Computed values

| formula | symmetry | case | theory | remark | formation energy [eV] |
|---|---|---|---|---|---|
| ordered CdS0.5Te0.5 | R3m, rhombohedral | Te_{S}^0 center, relative to the pure elements, supercell of 28 atoms | DFT-PBEsol | - | 0.37 |
| NaLi3S2 | Fd-3m | neutral S interstitial, 24-atom cell, from the pure elements | DFT (LDA) | - | 2.35 |
| hexagonal WC | P-6m2, hexagonal | O_{i}^0 center, 36-site supercell, μ_C at the C-rich limit | DFT-PBE | doubtful: it includes the strain energy of another functional's geometry | 3.94 |
| CoNi3 | I4/mmm, tetragonal | V_{Ni}^0 center (site 2 of 2), 32-site supercell, μ_Ni at the Ni-rich limit | MACE-MPA-0 (machine-learned potential) | - | 1.72 |
| VTa2NbC4 | Pmm2, orthorhombic | v_{V}^0 center, relative to the pure elements, supercell of 32 atoms | DFT-PBEsol | - | 4.37 |
| TiTaSi4 | F222 | neutral Ta vacancy, 48-atom cell, from the pure elements | SevenNet-l3i5 (machine-learned potential) | - | 3.05 |
| MgCdZn2O4 | Pm, monoclinic | V_{Mg}^0 center, relative to the pure elements, supercell of 32 atoms | PET-OMat-S+D3(BJ) (machine-learned potential) | - | 8.10 |
| Na3AlP2 | C2/c, monoclinic | Na_{i}^0 center, relative to the pure elements, supercell of 24 atoms | DFT-PBEsol | - | 1.00 |